Simulation summary

formula & symmetry & system & method & lattice thermal conductivity (k$_L$) [W/(m·K)] & isotopically pure lattice thermal conductivity [W/(m·K)] & κ$_L$ at 100 nm grain size [W/(m·K)] & lattice contribution to the thermal diffusivity [mm²/s] & volumetric specific heat at constant volume [MJ/(m³ K)] & anharmonic phonon linewidth as a percentage of phonon frequency (weighted by heat capacity) \\
\hline
Na4SnSe4 & P-421c & at 300 K & r2SCAN+rVV10 & 0.87 & 0.88 & 0.73 & 0.58 & 1.50 & 4.2 \\